Simulation summary

1. Ag11CuSn4 (#42), v_Ag^0 center (site 4 of 5), 32 atoms per supercell: r2SCAN mean outward NN displacement Δr around the defect -0.035 angstrom, maximum change in position of a host atom 0.059 angstrom
2. In3AlN4 (Pm), neutral In vacancy (site 2 of 3), 32-atom cell: PBE mean outward NN displacement Δr around the defect 0.123 angstrom, maximum change in position of a host atom 0.248 angstrom
3. Bi2LaLuPt2 (#160), La_Pt^0 center (next to 4 Bi, 1 La and 3 Lu), 24 atoms per supercell: PBE mean outward NN displacement Δr around the defect 0.175 angstrom, maximum change in position of a host atom 0.270 angstrom
4. NZr (#139), v_Zr^0 center, (001)-oriented, in-plane biaxial strain of +3%, supercell size 32 atoms: PBE mean outward NN displacement Δr around the defect 0.089 angstrom, maximum change in position of a host atom 0.116 angstrom
5. MoS4W (#164), Mo_W^0 center, 48 atoms per supercell: PBE+D3(BJ) mean outward NN displacement Δr around the defect -0.002 angstrom, maximum change in position of a host atom 0.005 angstrom
6. Al3GaO8Zn2 (#166), v_Al^0 center, 28 atoms per supercell: PBEsol mean outward NN displacement Δr around the defect 0.174 angstrom, maximum change in position of a host atom 0.223 angstrom
7. Al2LuO6Y (#44), v_Al^0 center, 40 atoms per supercell: PBE mean outward NN displacement Δr around the defect 0.120 angstrom, maximum change in position of a host atom 0.294 angstrom
8. NbTe4W (#187), v_Te^0 center (next to 3 W), 24 atoms per supercell: rev-vdW-DF2 mean outward NN displacement Δr around the defect -0.183 angstrom, maximum change in position of a host atom 0.238 angstrom
9. Mg2Zn3O5 (Imm2), neutral O vacancy (site 1 of 3), 30-atom cell: PBEsol mean outward NN displacement Δr around the defect -0.096 angstrom, maximum change in position of a host atom 0.250 angstrom
10. orthorhombic FeS2, Fe_S^0 center, (001)-oriented, in-plane biaxial strain of +2%, supercell size 24 atoms: PBE mean outward NN displacement Δr around the defect 0.013 angstrom, maximum change in position of a host atom 0.048 angstrom
11. MgIn2Se4 (R-3m), neutral Mg-on-In antisite, 28-atom cell: rev-vdW-DF2 mean outward NN displacement Δr around the defect -0.045 angstrom, maximum change in position of a host atom 0.073 angstrom
12. Cd4Mg2S5Te (P3m1), neutral Cd-on-Te antisite, 48-atom cell: PBE mean outward NN displacement Δr around the defect 0.073 angstrom, maximum change in position of a host atom 0.213 angstrom
13. B20 NiSi (#198), v_Si^0 center, 32 atoms per supercell: PBEsol mean outward NN displacement Δr around the defect 0.069 angstrom, maximum change in position of a host atom 0.109 angstrom
14. MgZnO2 (R-3m), neutral O vacancy, 28-atom cell: PBE mean outward NN displacement Δr around the defect -0.072 angstrom, maximum change in position of a host atom 0.253 angstrom
15. Cd6SSe5 (#156), v_Cd^0 center (site 2 of 6), 36 atoms per supercell: PBEsol mean outward NN displacement Δr around the defect -0.239 angstrom, maximum change in position of a host atom 0.316 angstrom
16. B3N2P (#156), v_B^0 center (next to 4 N), 24 atoms per supercell: r2SCAN mean outward NN displacement Δr around the defect 0.198 angstrom, maximum change in position of a host atom 0.203 angstrom